{"compound": "Ag23InBAs7S32", "space_group": "P1, #1", "method": "r2SCANh", "calculated band-gap energy [eV]": 1.32}
{"compound": "BaLa2O4", "space_group": "P1", "method": "DD-RSH-CAM with r2SCAN's spin-orbit coupling", "calculated band-gap energy [eV]": 5.88}
{"compound": "manganese tantalate", "space_group": "P42/mnm, #136", "method": "PBE0", "calculated band-gap energy [eV]": 4.02}
{"compound": "indium aluminum antimonide (InAl3Sb4)", "space_group": "Pmn21, #31", "method": "DD-r2SCANH with spin-orbit coupling", "calculated band-gap energy [eV]": 1.30}
{"compound": "strontium lanthanum zirconium nitride (SrLa8Zr7N16)", "space_group": "R-3m, #166", "method": "r²SCAN", "calculated band-gap energy [eV]": 0.00}
{"compound": "bismuth magnesium vanadium oxide (BiMg2VO6)", "space_group": "Pnma, #62", "method": "HSE", "calculated band-gap energy [eV]": 4.61}
{"compound": "calcium beryllium thorium fluoride (Ca6BeTh6F30)", "space_group": "R-3, #148", "method": "DD-r2SCANH with spin-orbit coupling", "calculated band-gap energy [eV]": 2.54}
{"compound": "Ba4SiSb4", "space_group": "P42/nmc", "method": "HSE", "calculated band-gap energy [eV]": 0.53}
{"compound": "KLaF4", "space_group": "Pnma", "method": "HSE", "calculated band-gap energy [eV]": 9.36}
{"compound": "Sb8Se9S3", "space_group": "P-1, #2", "method": "HSE", "calculated band-gap energy [eV]": 1.48}
{"compound": "bismuth aluminum telluride (BiAlTe3)", "space_group": "P21/m, #11", "method": "r2SCAN+rVV10", "calculated band-gap energy [eV]": 0.68}
{"compound": "thorium zirconium arsenide (ThZrAs2)", "space_group": "R-3m, #166", "method": "r²SCAN", "calculated band-gap energy [eV]": 0.00}